When Mg-doped InAlP2 (P-4m2, 3.12% of In sites substituted, 3.4×10²⁰ cm⁻³) (ordered alloy, periodically repeated neutral dopants, lattice constants fixed at the undoped r2SCAN values, no SOC) is calculated with TASK on r2SCAN geometries (remark: the same calculation in HSE06 missed its lab check; the band edge that is followed isn't the host's outermost in this method), the theoretical change in Eg on adding as many holes to the undoped host in jellium is 0.016 eV. We ran LAK on r2SCAN geometries on ZnTe (F-43m) with Li replacing 3.12% of the Zn atoms (5.6×10²⁰ cm⁻³) (periodic impurity array (q = 0), undoped r2SCAN+rVV10 latt. params., w/o SOC) (remark: the same calculation in HSE06 missed its lab check) and found that its theoretical change in Eg on adding as many holes to the undoped host in jellium is 0.003 eV, its shift of the absorption edge to higher energy in the dopant-free host with the same number of holes in jellium is 0.293 eV, its optical mass of the pristine host at the same hole density with compensating jellium is 0.530 m_0 and its unscreened free-carrier plasma energy of the dopant-free host under p-type jellium doping to the same carrier concentration is 1.20 eV. When MgZnO2 (Pmc21) with F on 6.25% of the O sites (2.6×10²¹ cm⁻³) (ordered alloy, periodic array of neutral dopants, site beside 2 Mg and 2 Zn, at the undoped r2SCAN lattice, site symmetry m, no spin-orbit coupling) is calculated with LAK on r2SCAN geometries (remark: the same calculation in HSE06 missed its lab check; another form is close in energy, and other methods may prefer it), the theoretical shift in band-gap energy when the undoped host is given as many electrons, balanced by a uniform positive background charge is -0.029 eV, the optical bandgap increase of the undoped host with as many excess electrons in a homogeneous neutralizing background is 1.556 eV, the optical effective mass of the undoped host with the same number of electrons added in a jellium background is 0.595 m_0 and the bare plasma frequency ωp of the dopant-free host with equally many electrons in jellium is 2.48 eV. When 2H-MoSe2 (P63/mmc) with Re on 4.17% of the Mo sites (6.7×10²⁰ cm⁻³) (bulk layered crystal, periodic array of neutral dopants, at the undoped r2SCAN+rVV10 lattice, no spin-orbit coupling) is calculated with HSE06 on r2SCAN+rVV10 geometries (remark: this method missed its lab check), the theoretical shift in band-gap energy when the undoped host is given as many electrons, balanced by a uniform positive background charge is -0.014 eV.